First-principles data

| compound | space group | system | theory | softest optical mode frequency at q = 0 (negative if unstable) [cm-1] |
|---|---|---|---|---|
| WAgKCl<sub>6</sub> | F-43m | - | SevenNet-0 (machine-learned potential) | -84.35 |
| rhombohedral Bi<sub>2</sub>Se<sub>3</sub> | R-3m | -0.8% (0001) biaxial strain | GFN1-xTB (tight binding) | 46.21 |